Calculated properties

crystal  system  theory  remark  core-level Hf 4f7/2 binding-energy shift (relative to the substrate's own line) [eV]
amorphous HfO2 with 6.7 F per nm²  surface Hf atom (bonded to 4 O and F, and to 2 F of the adsorbate; 3.3 Å below the adsorbate-free surface's top heavy atom) beside reacted NF3 (split into NO (with O from the slab, with no bond to the surface) and 3 × F (on Hf)), coverage 0.84 per nm²  PBEsol ΔSCF on r2SCAN+rVV10 geometries  its lab check passed, but had no case like this; one small patch, and a learned potential made the glass; the surface is metastable, as it has a lower form; other products may be lower; less sure for a transition metal in a compound  0.36